Crystal, Space group, Case, measured, Theory, Remark, Result
LaYO3 (lanthanum yttrium oxide), P3m1, "(11-20)-oriented surface, film thickness 7.6 Å", -, GGA-PBE, -, calculated band gap 2.81 eV
MnAs2O6, P-31m, -, -, GGA-PBE, -, largest atomic spin magnetic moment 4.852 μ_B
Hf3S4, C2/m, -, -, GGA-PBEsol, -, smallest interatomic separation 2.511 Å
PdNiSi2, P2_1/m, "neutral nickel interstitial (Ni_i), 32-atom host supercell, chemical potentials taken from the elemental phases", -, PET-OMat-S (machine-learned potential), -, formation energy -0.07 eV
ordered CdTe0.25Se0.75, P-43m, -, -, MACE-MPA-0 (machine-learned potential), -, incompressibility 38 GPa
CuPt-ordered In0.5Ga0.5Sb, R3m, -, -, PET-OMat-S+D3(BJ) (machine-learned potential), -, average volume per atom 31.9 Å³/atom
Ti2CN, P4/mmm, "(110) surface, 8.6 Å film", -, r²SCAN, -, specific surface energy 1.56 J/m^2
MoS2 (molybdenum disulfide), -, 2D form, -, LAK, -, E_vac − E_CBM 4.19 eV
ordered In0.5Ga0.5O, P3m1, "2D form, 4L", -, PBE+D3(BJ), -, calculated band gap 0.00 eV
Zn2NCl, R3m, "2D form, 1 monolayer", -, PET-OMat-S+D3(BJ) (machine-learned potential), -, formation energy from the elements -0.34 eV atom⁻¹
ordered Cd0.5Zn0.5Se, P6_3mc, biaxially strained by -1.5% in the ordered crystal's own (0001) plane, -, GGA-PBEsol, -, a 4.068 Å; unit-cell parameter c 13.82 Å
VW2Si6, Immm, -, -, r²SCAN, doubtful: it includes the strain energy of another functional's geometry, formation energy from the elements -0.34 eV atom⁻¹
ordered Cd0.5Zn0.5Te, I-42d, "(110)-oriented surface, film thickness 8.9 Å", -, GGA-PBEsol, -, specific surface energy 0.30 J/m^2
PbS (lead sulfide), I4/mmm, "(001) biaxial strain, ε∥ = +2.25%", unstrained PbS (phase not stated): band gap 0.4 eV (195 K), GGA-PBE, -, calculated width of the largest electronic gap close to EF 0.592 eV; calculated E_gap (HOMO-LUMO) 0.592 eV
w-boron nitride, P6_3mc, "(10-10)-oriented surface, film thickness 4.4 Å", "BN (cubic, F-43m): electron affinity -0.3 eV", revTPSS, -, E_vac − E_CBM 0.99 eV
TiN (titanium nitride), -, "thin (11-20)-oriented layer, approximately 7 Å thick", -, GGA-PBEsol, -, a 2.675 Å; b-axis length 4.972 Å; nearest-neighbor distance averaged over all atoms 2.015 Å; distance between the outermost atomic planes 5.485 Å